Simulation summary

r2SCAN meta-GGA gives a Ga atom (bonded to 4 O; 2.71 Å from the defect) at an O vacancy (charge +2; the missing O was bonded to 3 Ga; nearest metals Ga at 1.4 Å, Ga at 2.0 Å, Ga at 2.3 Å, Ga at 2.7 Å and Ga at 3.3 Å) in Ga₂O₃ (amorphous) (remark: not checked against measurements; a learned potential made the glass; without the cell's charged background, about 0.2 eV higher per unit of positive charge; with the core hole its sign may differ) an initial-state Ga 1s binding-energy shift (relative to its element's mean in the defect-free film) of -0.36 eV and an initial-state Ga 1s binding-energy shift (relative to the same atom without the defect) of 0.16 eV.

r2SCAN meta-GGA predicts that a Ga atom (bonded to 4 O; 2.92 Å from the defect) at interstitial H (charge -1; as H on metal; nearest metals Ga at 1.6 Å, Zn at 1.8 Å, Ga at 2.9 Å, Ga at 3.2 Å and In at 3.4 Å) in amorphous In-Ga-Zn oxide (In:Ga:Zn = 3:2:1) (remark: not checked against measurements; a learned potential made the glass; usually not the lowest form at this charge; without the cell's charged background, about 0.2 eV higher per unit of positive charge; with the core hole its sign may differ) has an initial-state Ga 1s binding-energy shift (relative to its element's mean in the defect-free film) of -0.20 eV and an initial-state Ga 1s binding-energy shift (relative to the same atom without the defect) of -0.16 eV.

r2SCAN meta-GGA gives a Ga atom (neighbours O at 1.81, 1.83, 1.90 and 1.93 Å; nearest metal Ga at 2.74 Å; 2.48 Å from the defect) at interstitial H (charge +1; as a hydroxyl; nearest metals Ga at 2.5 Å, Ga at 2.5 Å, Ga at 2.8 Å, Zn at 3.1 Å and Zn at 3.3 Å) in amorphous Ga-Zn oxide (Ga:Zn = 5:1) (remark: not checked against measurements; a learned potential made the glass; without the cell's charged background, about 0.2 eV higher per unit of positive charge; with the core hole its sign may differ) an initial-state Ga 1s binding-energy shift (relative to its element's mean in the defect-free film) of 0.54 eV and an initial-state Ga 1s binding-energy shift (relative to the same atom without the defect) of 0.67 eV.

r2SCAN meta-GGA gives a Ga atom (bonded to 5 O; 2.70 Å from the defect) at an O vacancy holding two H (charge +2; as one H on metal and a hydroxyl; the missing O was bonded to 3 Ga; nearest metals Ga at 1.5 Å, Zn at 2.9 Å, Ga at 3.0 Å, Ga at 3.0 Å and Ga at 3.0 Å) in amorphous In-Ga-Zn-O (In:Ga:Zn = 1:4:1) (remark: not checked against measurements; a learned potential made the glass; includes a lasting rearrangement of the glass; without the cell's charged background, about 0.2 eV higher per unit of positive charge; with the core hole its sign may differ) an initial-state Ga 1s binding-energy shift (relative to its element's mean in the defect-free film) of 0.17 eV and an initial-state Ga 1s binding-energy shift (relative to the same atom without the defect) of 0.39 eV.